DFT results

GGA-PBEsol run on Co₅Ag₃ in P3m1, FM spin arrangement finished: electronic density of states near the Fermi level (within about 0.2 eV) = 0.841 states/eV per atom, spin polarisation in the vicinity of the Fermi level = -62.78 %, largest local magnetic moment (spin contribution) = 1.759 Bohr magnetons
HSE12s run on A15 Mo₃Pt in Pm3̄n, under an applied pressure of 20 GPa (remark: doubtful: the cells may be in different spin or electronic states, so their differences needn't come from the stated change) finished: electronic density of states near the Fermi level (within about 0.2 eV) = 0.612 states/eV per atom
rSCAN run on Ca₃MgGe₆ in Pm finished: electronic density of states near the Fermi level (within about 0.2 eV) = 0.158 states/eV per atom
GGA-PBEsol run on ordered Sc₃Mg₀.₅Zn₀.₅O in Fm3̄m finished: electronic density of states near the Fermi level (within about 0.2 eV) = 0.474 states/eV per atom
r2SCAN meta-GGA run on Nb6NiBi2 in P-62m, on the lattice of Mn6NiBi2 finished: electronic density of states near the Fermi level (within about 0.2 eV) = 0.805 states/eV per atom
HSE06 hybrid DFT run on ZnGaSnBi₃ in Imm2 finished: electronic density of states near the Fermi level (within about 0.2 eV) = 0.071 states/eV per atom
rMS-RPBEl run on Ti₃RuPt₂Si₃ in P3m1 (remark: doubtful: the average over energy may be far from the value at the Fermi level itself, and can even change the other way) finished: electronic density of states near the Fermi level (within about 0.2 eV) = 0.479 states/eV per atom
BEEF-vdW run on BaSrMg2Si2 in P4mm, -3.6% uniaxial strain along [100], other dimensions held finished: electronic density of states near the Fermi level (within about 0.2 eV) = 0.087 states/eV per atom, energy difference ΔE with respect to the unstrained lattice = 9.965 meV/atom, stress along the uniaxial loading direction (positive for tension) = -3.331 GPa
vdW-DF-cx run on Ta₂Co₃NiSi₄ in P4̄m2, with the lattice vectors of Hf₂Co₃NiSi₄ finished: electronic density of states near the Fermi level (within about 0.2 eV) = 0.617 states/eV per atom, spin polarisation in the vicinity of the Fermi level = -7.42 %, largest local magnetic moment (spin contribution) = 0.457 Bohr magnetons
DFT-LDA run on Ba₂Au₄Zn₃Ga in P4̄m2 finished: electronic density of states near the Fermi level (within about 0.2 eV) = 0.448 states/eV per atom
optB88-vdW run on Cd2IrO4 in P2/m, on the lattice of Mn2IrO4 finished: electronic density of states near the Fermi level (within about 0.2 eV) = 0.606 states/eV per atom, spin polarisation in the vicinity of the Fermi level = -32.71 %, largest local magnetic moment (spin contribution) = 0.352 Bohr magnetons
r2SCAN+rVV10 run on PdAuBi2 in P-3m1, at 2 GPa finished: electronic density of states near the Fermi level (within about 0.2 eV) = 0.407 states/eV per atom, average Fermi velocity = 7.817 10⁵ m/s
TASK run on Pd2Ni3In2 in C2/m, +4.5% shear strain between [100] and [010] finished: electronic density of states near the Fermi level (within about 0.2 eV) = 0.614 states/eV per atom
GGA-PBEsol run on CaIr2Sn7 in I4/mmm finished: electronic density of states near the Fermi level (within about 0.2 eV) = 0.433 states/eV per atom
optB86b-vdW+SOC run on FeIr₂Ga in Fm3̄m, under an applied pressure of 6 GPa finished: electronic density of states near the Fermi level (within about 0.2 eV) = 0.775 states/eV per atom, largest local magnetic moment (spin contribution) = 3.009 Bohr magnetons, largest orbital moment magnitude on any atom = 0.067 Bohr magnetons
AM05 run on Ca₂TiRh₃ in R3̄m finished: electronic density of states near the Fermi level (within about 0.2 eV) = 0.804 states/eV per atom
r2SCAN+SOC run on La₅Pb₄ in C2/m finished: electronic density of states near the Fermi level (within about 0.2 eV) = 0.661 states/eV per atom
GGA-PBEsol run on MnF3 in Pm-3m finished: electronic density of states near the Fermi level (within about 0.2 eV) = 0.137 states/eV per atom, spin polarisation in the vicinity of the Fermi level = 100 %, shear modulus (VRH average) = 49.17 GPa, modulus of elasticity (Hill average) = 129.2 GPa, elastic stiffness constant C11 = 270.4 GPa, elastic stiffness constant C12 = 38.38 GPa
WC run on LiCo₂SbSe₄ in I4̄2m finished: electronic density of states near the Fermi level (within about 0.2 eV) = 0.891 states/eV per atom
MS2 run on Zr₄AlSiC₂ in P6̄m2 finished: electronic density of states near the Fermi level (within about 0.2 eV) = 0.376 states/eV per atom
SCAN+rVV10 run on NpFe₂Si₂ in I4/mmm finished: electronic density of states near the Fermi level (within about 0.2 eV) = 0.668 states/eV per atom, spin polarisation in the vicinity of the Fermi level = 36.32 %, largest local magnetic moment (spin contribution) = 3.032 Bohr magnetons
MVS run on RuPt₂Ni₂Ga₅ in P4mm finished: electronic density of states near the Fermi level (within about 0.2 eV) = 0.371 states/eV per atom
MGGAC run on Zn8Ag in I4/mmm finished: electronic density of states near the Fermi level (within about 0.2 eV) = 0.334 states/eV per atom
BEEF-vdW run on SrMoS₃ in Pm3̄m finished: electronic density of states near the Fermi level (within about 0.2 eV) = 0.569 states/eV per atom
rev-vdW-DF2 run on Mg₄Pt₂Ag in R3̄m, -0.8% (0001) biaxial strain finished: electronic density of states near the Fermi level (within about 0.2 eV) = 0.356 states/eV per atom
HSE06 hybrid DFT run on Sc₅Co₄Sb in P4/mmm (remark: doubtful: it relaxed to a cell whose proportions differ from the given one's by over 8%) finished: electronic density of states near the Fermi level (within about 0.2 eV) = 0.309 states/eV per atom, spin polarisation in the vicinity of the Fermi level = 15.19 %, largest local magnetic moment (spin contribution) = 1.748 Bohr magnetons
GGA-PBEsol run on 3R-CaGe₂ finished: electronic density of states near the Fermi level (within about 0.2 eV) = 0.195 states/eV per atom, average Fermi velocity = 4.539 10⁵ m/s, shear modulus (VRH average) = 41.03 GPa, modulus of elasticity (Hill average) = 98.66 GPa, elastic stiffness constant C11 = 109.1 GPa, elastic stiffness constant C12 = 29.44 GPa
HSE06 hybrid DFT run on Lu₂Pd₃ZnSi₄ in P4̄m2 (remark: doubtful) finished: electronic density of states near the Fermi level (within about 0.2 eV) = 0.258 states/eV per atom
DFT-LDA run on MoPdPt in Cmmm finished: electronic density of states near the Fermi level (within about 0.2 eV) = 0.805 states/eV per atom
r2SCAN meta-GGA run on Pt5Ni2 in I4/mmm, +1.5% uniaxial strain along [110], other dimensions held finished: electronic density of states near the Fermi level (within about 0.2 eV) = 1.197 states/eV per atom, spin polarisation in the vicinity of the Fermi level = -28.95 %, largest local magnetic moment (spin contribution) = 0.839 Bohr magnetons
GGA-PBEsol run on Hf5Co in Cmmm finished: electronic density of states near the Fermi level (within about 0.2 eV) = 1.248 states/eV per atom
TASK run on PtTaF6 in C2/m, -2.4% biaxial strain in the (100) plane finished: electronic density of states near the Fermi level (within about 0.2 eV) = 0.500 states/eV per atom